Computed values

AM05 gives O6Pb2TiZr [R3m, no. 160] (-3% strain applied along the [0001] axis) (remark: doubtful) an effective mass of electrons of 0.50 m_0.
DFT (PBEsol) gives C2SiZr [R3m, no. 160] a directional harmonic mean hole mass ⟨1/m_h*⟩⁻¹ of 0.790 m_0.
DFT (r2SCAN) gives Ga2AlAs2Sb [P3m1] a volume per atom of 24.8 Å3/atom.
PET-OMat-S (machine-learned potential) predicts that AlB2-type B2Y ((0001) in-plane biaxial strain of +0.8%) has a strain energy per atom of 1.632 meV atom⁻¹ and an average of the two in-plane principal stresses (tension taken as positive) of 2.597 GPa.